Q: What does r2SCAN+SOC give for Au_Zn (4-fold site) in orthorhombic La2ScZn3Ga4 (C222, orthorhombic) (1 in 9)?
A: The DOS near EF (about ±0.4 eV) is 0.396 states/eV per atom.

Task: estimate the BEEF-vdW result for Sc6As2Se3S (C2).
Answer: DOS near EF (about ±0.4 eV) 0.506 states/eV per atom and E_mix (ref. Sc3AsSe2 and Sc3AsS2, both Immm) 1.123 meV per atom

Q: What does r2SCAN+SOC give for neutral Yb_Zn (site 1 of 3) in tetragonal YbZn11 (I41/amd, tetragonal) (24-atom cell)?
A: The DOS near EF (about ±0.4 eV) is 1.240 states/eV per atom.

Q: What does r²SCAN give for tetragonal La2Zn4Al3Si (P-4m2, tetragonal)?
A: The DOS near EF (about ±0.4 eV) is 0.276 states/eV per atom.

Task: estimate the vdW-DF2 result for Al_Sn in rhombohedral SnSbAs2 (R3m, rhombohedral) (1 in 7).
Answer: DOS near EF (about ±0.4 eV) 0.486 states/eV per atom

Task: estimate the r2SCAN+SOC result for Sr_Ti (15-fold site) in hexagonal Ti5Ge3 (P63/mcm, hexagonal) (1 in 20).
Answer: DOS near EF (about ±0.4 eV) 0.692 states/eV per atom

Q: What does r2SCAN+SOC give for Hf substituting for Y in YRhAu2 (P4/mmm) (1 in 8)?
A: The DOS near EF (about ±0.4 eV) is 0.219 states/eV per atom.

Q: What does r2SCAN+SOC give for Sb substituting for Te (next to 4 Ag and 2 Bi) in Ag3BiTe4 (C2/m) (1 in 12)?
A: The DOS near EF (about ±0.4 eV) is 0.427 states/eV per atom.

Q: What does MS0 give for Li_Mg in hexagonal Mg2Ga (P63/mmc, hexagonal) (1 in 36)?
A: The DOS near EF (about ±0.4 eV) is 0.401 states/eV per atom.

Task: estimate the SOGGA11 result for neutral V_Si in trigonal Y3NiGa3Si2 (P31m, trigonal) (27-atom cell).
Answer: DOS near EF (about ±0.4 eV) 0.441 states/eV per atom

Q: What does HSE06 give for Mg substituting for Ti in Ti2NbTa2C5 (R-3m) (1 in 8)?
A: The DOS near EF (about ±0.4 eV) is 0.215 states/eV per atom.

Q: What does HSE06 give for P substituting for C (site 3 of 3) in Ti3VAl2C2 (P-3m1) (8.33% P)?
A: The DOS near EF (about ±0.4 eV) is 0.336 states/eV per atom.

Q: What does PBEsol give for La_Nb in hexagonal Nb3Se4 (P63/m, hexagonal) (1 in 12)?
A: The DOS near EF (about ±0.4 eV) is 0.413 states/eV per atom.

Task: estimate the PBEsol result for orthorhombic Ca2RhPdSn4 (Amm2, orthorhombic).
Answer: DOS near EF (about ±0.4 eV) 0.381 states/eV per atom

Task: estimate the PBEsol result for P substituting for Se in Sc5Se4 (I4/m) (1 in 12).
Answer: DOS near EF (about ±0.4 eV) 0.791 states/eV per atom

Q: What does r2SCAN-L give for a neutral Nb-on-Ta antisite in TaNb2Mo3 (Pmma) (24-atom cell)?
A: The DOS near EF (about ±0.4 eV) is 0.757 states/eV per atom.